Simulation summary

Q: What does r²SCAN ΔSCF on r²SCAN+rVV10 geometries give for a surface Ge atom (bonded to 3 Ge, and to F of the adsorbate; 0.5 Å below the adsorbate-free surface's top heavy atom; one of 2 alike) beside the adsorbed product of the step WF5* → WF4* + F* (earlier: WF6 dissociates at its bond to F) on Ge(100)-p(2×2) (clean, buckled dimers) (coverage 0.78 per nm²) (remark: its lab check passed, but had no case like this; a 3p hole stands in for the 3d one; the product may have lower forms)?
A: The initial-state contribution to the substrate-referenced germanium 3d5/2 binding-energy shift is 0.08 eV.